Computed values

When a surface Zr atom (bonded to 6 O, and to Cl of the adsorbate; 0.9 Å below the adsorbate-free surface's top heavy atom; one of 2 alike) beside intact adsorbed SiCl4 on bare (-111) surface of monoclinic ZrO<sub>2</sub> (surface coverage 0.75 nm⁻²) is calculated with r2SCAN ΔSCF on r2SCAN+rVV10 geometries (remark: its lab check passed, but had no case like this; its calibration, in a metal, may not carry over; at best metastable, as a reacted form is lower; less sure for a transition metal in a compound), the Zr 3d5/2 BE (vs. E<sub>vac</sub> of the adsorbate-free surface, one-point calibration to experiment) is 186.84 eV.